Simulation summary

When the bare NiSi(010) surface, indexed in Pnma with b as the shortest axis (simulation cell cross-section 2.26 nm²) is calculated with r2SCAN+rVV10 (remark: the slab has a lower form), the electron work function is 4.79 eV.